Calculated properties

formula	space group	system	functional	result
Zr$_5$Ru$_4$Ni	P4/mmm	(101) surface plane, t$_{film}$ = 9.5 Å	hybrid DFT (HSE06)	theoretical band gap 0.0 eV
ordered Sr$_{0.2}$Ca$_{0.8}$S	C2/m	(100) surface plane, t$_{film}$ = 5.8 Å	PET-MAD-S 1.6 (machine-learned potential)	E$_{surf}$ 1.4 J/m²
TaAu$_2$Cu	P4/mmm	(110) surface plane, t$_{film}$ = 8.2 Å	hybrid DFT (HSE06)	theoretical band gap 0.0 eV
V$_5$Cr$_3$	P4/mmm	-	DFT (PBEsol)	formation energy -0.1 eV per atom